Crystal, System, Method, Remark, ΔE_mix vs. isostructural 2D As₂S₃ and 2D As₂Se₃ [meV/atom]
ordered As₂Se₁.₅S₁.₅, two-dimensional crystal, r2SCAN, doubtful: it includes the strain energy of another functional's geometry, 1.822